Compound; Case; Functional; Remark; Shortest N-Ta bond length between adsorbate and surface [Å]; Maximum adsorption-induced N–H bond length change [Å]
NH2 on the clean Ta-terminated (0001) surface of θ-TaN; 1.12 intact molecules per nm²; r²SCAN+rVV10; "the program warned about an electronic state; the surface is metastable, as it has a lower form; at best metastable, as a reacted form is lower in r2SCAN+rVV10"; 2.16; 0.008